DFT results

antipolar orthorhombic (Pbca) ZrO2 with Si on 6.25% of the cation sites and Sn on 6.25% of the cation sites, stress-free, one quasi-random Zr28Si2Sn2O64 cell by r2SCAN+rVV10 => ECN of Si 4.7, mean interatomic distance from Si to its bonded neighbors 1.763 angstrom, ECN of Zr 6.7, mean interatomic distance from Zr to its bonded neighbors 2.144 angstrom, ECN of Sn 6.7, mean interatomic distance from Sn to its bonded neighbors 2.126 angstrom
amorphous oxide of Ga and Zn in the atomic ratio 1:2, O atom (bonded to 1 Ga and 2 Zn; 2.76 Å from the defect) at interstitial H (charge -1; as H on metal; nearest metals Ga at 1.5 Å, Ga at 2.6 Å, Zn at 2.9 Å, Zn at 3.0 Å and Ga at 3.1 Å) by r2SCAN (remark: such values missed their lab check; a learned potential made the glass; usually not the lowest form at this charge; includes a lasting rearrangement of the glass) => oxygen-17 quadrupolar coupling C_Q 5.72 MHz, EFG asymmetry parameter η 0.11